First-principles data

[LDA] Li-Cd-Sn compound Li2CdSn (No. 225), in the unit cell of Li2CdGe: bulk modulus = 86 GPa
[revTPSS] rubidium silver hafnium selenide Rb2Ag2HfSe4 (No. 21) (remark: doubtful: it includes the strain energy of another functional's geometry): ΔH_f = -0.96 eV per atom